Computed values

Formula; Space group; System; Functional; Result
Cs8N22O2; Pmm2; (011) surface; r²SCAN; surface energy 0.1 J/m²
V4Tm3TlO16; P-4m2; -; the study of doping limits (r2SCAN, against HSE06's band edges); "p-type pinning energy relative to the VBM 0.95 eV; n-type doping limit below the CBM 0.41 eV"
AlGa2Cu6; P-62m; (10-10) surface; PBEsol; surface energy 1.4 J/m²
Zr2AlNaN4; Cmcm; -; r2SCAN+rVV10; net spin moment 0.0 μ_B/atom